Simulation summary

Rb$_2$Ra$_2$S$_2$O [Cm, No. 8] | r²SCAN+D4 | formation energy from the elements -1.79 eV/atom
Lu$_2$IClBr$_4$ [P1, No. 1] | HSE06+D3(BJ) | formation energy from the elements -2.24 eV/atom
La2Al2Se3S [Cm] | BEEF-vdW | formation energy from the elements -1.42 eV/atom
Mg-Sc-Ag compound MgScAg$_2$ [Fm$\bar{3}$m, No. 225] | PBEsol | formation energy from the elements -0.30 eV/atom
scandium tin carbide Sc$_2$SnC [R$\bar{3}$m, No. 166] | r²SCAN | formation energy from the elements -0.82 eV/atom
Ta2Mo3C2N3 [P-6m2] | PBEsol | formation energy from the elements -0.61 eV/atom
silver barium iridium hydride AgBaIrH$_6$ [F$\bar{4}$3m, No. 216] | PBEsol+D3(BJ)-ATM | formation energy from the elements -0.33 eV/atom
TiPtSSe3 [P3m1] | BEEF-vdW (remark: doubtful: it relaxed to a cell whose proportions differ from the given one's by over 8%) | formation energy from the elements -0.72 eV/atom
ordered Cd$_{0.75}$Hg$_{0.25}$Se [I$\bar{4}$2m, No. 121] | WC | formation energy from the elements -0.48 eV/atom
CsTlPb2Cl6 [R3] | PET-MAD-S 1.6 (machine-learned potential) | formation energy from the elements -1.55 eV/atom
francium thallium indium bromide Fr$_2$TlInBr$_6$ [Fm$\bar{3}$m, No. 225] | PBEsol+D3(BJ)-ATM+SOC | formation energy from the elements -1.45 eV/atom
hafnium telluride HfTe$_2$ [P6$_3$mc, No. 186] | optPBE-vdW | formation energy from the elements -0.83 eV/atom
Ca2PdPt [Fm-3m] | OFR2 | formation energy from the elements -0.74 eV/atom
potassium tantalum bismuth oxide K$_2$TaBiO$_6$ [Fm$\bar{3}$m, No. 225] | r²SCAN | formation energy from the elements -2.10 eV/atom
magnesium cadmium zinc telluride MgCd$_5$ZnTe$_7$ [R3m, No. 160] | PBEsol+D3 (remark: doubtful: it includes the strain energy of another functional's geometry) | formation energy from the elements -0.26 eV/atom
SrScS$_2$Cl [C2/m, No. 12] | WC (remark: doubtful: it includes the strain energy of another functional's geometry) | formation energy from the elements -2.03 eV/atom